Compound	Space group	Case	Functional	Remark	Result
Au3AgZn4	R-3m, No. 166	-	MACE-MPA-0 (machine-learned potential)	-	arithmetic mean of the Voigt and Reuss shear moduli 16.46 GPa; E_Hill 46.98 GPa; stiffness matrix element C11 152.4 GPa; stiffness matrix element C12 94.84 GPa; stiffness matrix element C13 78.22 GPa; stiffness matrix element C33 162.7 GPa
CaCoF4	I41/a	(001) surface, 5.5 Å film	PBEsol	-	net magnetization 0.50 μB per atom
Ge2SbS3	P-1, No. 2	Se-on-Sb substitution (Se_Sb), substitution level 1/6	LDA	doubtful: it includes the strain energy of another functional's geometry	substitution energy 0.64 eV
Rh3PtTe8	C2/m	neutral Rh vacancy (site 1 of 2), 36-atom cell, from the pure elements	PET-OMat-S (machine-learned potential)	doubtful: the cell, or its vacuum, may be too small for this result	formation energy E_f 1.78 eV
Ag2In2GeSe6	Cc, No. 9	vanadium-on-Ge substitution, substitution level 1/4	r2SCAN	-	a 12.91 Å; lattice parameter b 7.543 Å; lattice constant c 12.85 Å; ⟨d⟩ from the doped site to its 4 NNs 2.331 Å; volume change per atom -0.334 %
LaRuCo2(11-20) surface	R3m, No. 160	8.3 Å thick layer	SevenNet-l3i5 (machine-learned potential)	-	γ_surf 1.57 J/m2
Rb2LiCrI6	-	(10-10) slab, thickness ≈ 14 Å, indices referred to the ordered cell	r2SCAN	-	max. atomic spin moment ms 3.146 μ_B
BaMnAs2O8(110) surface	C2/m, No. 12	8.9 Å thick layer	HSE06	not the ground state	E_vac − E_CBM 4.37 eV
Y2CuZnAs2O2	P-4m2	neutral Zn vacancy, 32-atom cell, from the pure elements	r2SCAN	-	formation energy E_f 1.94 eV
Cd2HgS3(11-20) surface	P3m1, No. 156	8.3 Å thick layer	PBE0@PBE	-	calculated band gap 2.86 eV
ScMn6Sn6	P6/mmm	Ge substituting for Sn (site 3 of 3), 1 in 18	PBEsol	doubtful: the average over energy may be far from the value at the Fermi level itself, and can even change the other way	near-Fermi-level density of states (DOS, window half-width ≈ 0.4 eV) 0.588 states/eV per atom; DOS spin polarization near EF -5.96 %
BaSrCuGe	R3m	(11-20) surface, 6.5 Å film	PBEsol	-	near-Fermi-level density of states (DOS, window half-width ≈ 0.2 eV) 0.650 states/eV per atom
MgCd6Te7	Cm	-	PBEsol	doubtful: it relaxed to a cell whose proportions differ from the given one's by over 8%	calculated largest spacing between adjacent energy levels near the Fermi level 0.840 eV; calculated HOMO-LUMO energy gap ΔEHL 0.840 eV
MgPSe3	R-3	sheet, 3 layers	LDA	-	E_vac − E_CBM 4.14 eV
Ag2SiSe3	P21/c	(010) surface, 10.3 Å film	HSE06	-	calculated smallest direct gap 2.594 eV
Sr2Ag3In6	P-62m	(10-10) surface, 21.9 Å film	SOGGA	-	work function φ 3.40 eV
ordered In0.4Ga0.6Sb	F222, No. 22	As-on-Sb substitution (As_Sb) (next to 4 Ga and 2 Sb), substitution level 1/15	PET-OMat-S (machine-learned potential)	-	substitution energy 0.08 eV
LaScAl2	Fm-3m	neutral Sc vacancy, 32-atom cell	r2SCAN	-	average outward displacement of the defect's nearest neighbors 0.016 Å; max. displacement of host atoms 0.065 Å
HNiOF	R3m, No. 160	neutral missing O atom (V_O), 28-atom simulation cell	LDA+U	-	net μ_spin per cell 14 μ_B; max. atomic spin moment ms 1.744 μ_B
Sc4Pd2AuIn(11-20) surface	R-3m, No. 166	7.1 Å thick layer	PBEsol	-	work function φ 3.75 eV
lutetium oxide (Lu2O3)	R-3c, No. 167	(10-11) slab, 9.2 Å thick layer	HSE06	-	E_vac − E_VBM 5.97 eV
Sc5SiTe4(100) surface	I4/m, No. 87	4.5 Å thick layer	r²SCAN+D3(BJ)-ATM	-	work function φ 3.55 eV
Y2ScAlO6(11-20) surface	R-3, No. 148	10.9 Å thick layer	HSE03	-	calculated band gap 4.90 eV
SbSe2	-	neutral missing Se atom (V_Se) in a sheet, Se-rich environment, 48 atoms per supercell	PBEsol	doubtful	formation energy E_f 0.14 eV